Computed values

Crystal	Space group	Method	Remark	Direction-averaged hole mass mh (harmonic mean) [m_e]
SiGeO4	I-4	HSE06 hybrid DFT	doubtful	4.671